Calculated properties

compound; system; method; remark; result
amorphous InGaZnO4; "O atom (bonded to 3 In and 1 Ga; 3.08 Å from the defect) at an O vacancy (charge 0; the missing O was bonded to 1 In, 1 Ga and 1 Zn; nearest metals Ga at 1.8 Å, In at 2.1 Å, Zn at 2.4 Å, Ga at 2.8 Å and Ga at 3.2 Å)"; DFT-r2SCAN; "not checked against measurements; a learned potential made the glass; it may ionize in a larger cell; with the core hole its sign may differ"; "initial-state O 1s binding-energy shift (relative to its element's mean in the defect-free film) 0.02 eV; initial-state O 1s binding-energy shift (relative to the same atom without the defect) 0.03 eV"
the reaction CH2C(CH2)CHO* + O* → CH2C(CH2)CO* + OH* on Ru(0001); -; rev-vdW-DF2; -; "C-H distance in the transition state (breaking bond) 1.50 Å; H-O distance in the transition state (forming bond) 1.28 Å; magnitude of the transition state's imaginary frequency (rigid slab) 1523 cm-1; net Bader charge on the adsorbate in the transition state -1.42 e; zero-point correction to the forward barrier -0.16 eV"
unsupported 8-cation-layer HfO2 (110) slab cleaved from the tetragonal P42/nmc phase; Miller indices refer to a 3.6 × 3.6 × 5.2 Å cell, 2 O per 26 Å² cell on each surface replaced by 2 F each; r2SCAN+rVV10; "not checked against measurements; it may have no barrier to the lower form; only metastable; the k-mesh can miss a band edge"; "ionisation energy (face with the higher vacuum level) 7.97 eV; ionisation energy (face with the lower vacuum level) 7.94 eV; electron affinity (face with the higher vacuum level) 2.94 eV; electron affinity (face with the lower vacuum level) 2.91 eV; theoretical band gap (counting any surface states) 5.03 eV"
methylated a-SiO2 (SiOCH model) with 2.8 Si-CH3 and 1.4 OH per nm²; "reaction O-H* + Ru(PhEt)(Et-chd) → O-Ru(PhEt)(Et-chd·H)* (Ru(PhEt)(Et-chd) = (1-ethyl-1,4-cyclohexadiene)(ethylbenzene)ruthenium) at a full inhibitor layer of acetic acid (bound by AcOH + OH* → C2H3O2* + H2O; 0.7 per nm²), 1.45 nm² supercell, gas pressure 10 Pa"; transition-state theory on HSE06-D3(BJ)//r2SCAN+rVV10; "not checked against measurements; crowded by its periodic images; one patch of a glass that a learned potential made; the slab may have a lower form; with estimated vibrations"; "Arrhenius activation energy of the reaction from the adsorbed state (250 °C) 2.04 eV; log10 of the rate constant of the reaction from the adsorbed state in s⁻¹ (250 °C) -7.0; log10 of the forward rate per site in s⁻¹, ignoring the reverse reaction (250 °C) -14.3"